DFT results

With HISS, we obtain for C_O with added H near the a-SiO₂/a-InGaZnO₄ interface (2.5 Å into the amorphous InGaZnO4 from interface 2) (remark: one site in one model; one charge is only metastable; the glass itself may hold the carrier; the passivant doesn't stay bonded at the defect; includes a wider rearrangement of the stack; an unsure charge correction; its depth differs with its charge; the same calculation in HSE06 missed its lab check) a thermodynamic charge-state transition energy (+5/+4) measured from the valence band top of amorphous InGaZnO₄ of 4.10 eV.
With HISS, we obtain for Mg_Ga with added H near the a-Al₂O₃/a-InGaZnO₄ interface (2.3 Å into the amorphous InGaZnO4 from interface 1) (remark: one site in one model; a metastable level in HSE06; includes a wider rearrangement of the stack; involves a charge at which the stack's own anions bond to each other; the same calculation in HSE06 missed its lab check) a thermodynamic charge-state transition energy (+2/+1) measured from the valence band top of amorphous InGaZnO₄ of 2.48 eV.